First-principles data

Calculations on GdAgAu (#62) with DFT (r2SCAN) yield a ρ of 11.59 g cm⁻³, an energy relative to competing phases of -16 meV/atom, an atomisation energy per atom of 4.04 eV/atom and a total density of states (TDOS) at EF of 0.56 per eV per atom.
With DFT (r2SCAN), we obtain for Gd2Ga3Ge (#187) a ρ of 7.85 g cm⁻³, an atomisation energy per atom of 4.14 eV/atom and a total density of states (TDOS) at EF of 0.31 per eV per atom.
Calculations on Ta5Os2Cu (R-3m) with DFT (PBE) yield a ρ of 17.04 g cm⁻³, an atomisation energy per atom of 7.82 eV/atom and a total density of states (TDOS) at EF of 0.33 per eV per atom.
Calculations on ZrMnH3 (#63) with DFT (PBE) yield a ρ of 6.06 g cm⁻³, an energy relative to competing phases of 48 meV/atom, an atomisation energy per atom of 3.69 eV/atom and a total density of states (TDOS) at EF of 0.26 per eV per atom.
Calculations on FeBe3 (#123) with DFT (r2SCAN) yield a ρ of 4.08 g cm⁻³, an atomisation energy per atom of 4.14 eV/atom and a total density of states (TDOS) at EF of 0.236 per eV per atom.
Calculations on NaSi2BO6 (#5) with DFT (r2SCAN) yield a ρ of 3.55 g cm⁻³, an energy relative to competing phases of 158 meV/atom and an atomisation energy per atom of 6.02 eV/atom.
With DFT (PBE), we obtain for MnRhSi (P-62m) a ρ of 7.43 g cm⁻³, an energy relative to competing phases of 38 meV/atom, an atomisation energy per atom of 5.28 eV/atom and a total density of states (TDOS) at EF of 0.57 per eV per atom.
With r²SCAN+rVV10, we obtain for Be2As2O7 (#1) a ρ of 3.56 g cm⁻³ and an atomisation energy per atom of 5.00 eV/atom.